First-principles data

crystal & space group & system & theory & result \\
\hline
ZnBeS2 & I-42d, tetragonal & temperature: 300, grain: 20 & DFT (r2SCAN) & lattice thermal conductivity along c at 300 K by the Boltzmann equation in r2SCAN 20.96 W/(m K) \\
Ba2TiO4 (barium orthotitanate) & Fmm2, orthorhombic & - & DFT (r2SCAN) & electronic permittivity 4.63; lowest optical vibration at Γ 99 cm⁻¹; highest vibration at Γ, with the longitudinal shift 623 cm⁻¹; mean frequency of the polar vibrations 162 cm⁻¹ \\
Sn(NH3)BrCl & Cm, monoclinic & - & rev-vdW-DF2 & energy of formation -0.7 eV/atom \\
MgIn(101) surface & P4/mmm, tetragonal & - & r²SCAN+rVV10 & surface energy 0.7 J/m2 \\